DFT results

substrate-free brookite-type TiO2 film ((010) orientation, 7 cation layers), indexed with a = 9.2 Å, b = 5.4 Å, c = 5.1 Å, no adsorbates; one-shot HSE06 on r2SCAN+rVV10 orbitals and geometries (remark: not checked against measurements; the k-mesh can miss a band edge); mean ionization potential (IP) of the top and bottom surfaces: 8.25 eV